DFT results

Within the study of a defect (r2SCAN, against HSE06's band edges), a substitutional Fe impurity at the Sn site in SnIn$_2$ZnP$_4$ [I$\bar{4}$2m] is found to have an energy of formation of the defect with the Fermi energy at the gap centre, in the growth limit that favours it of 1.61 eV.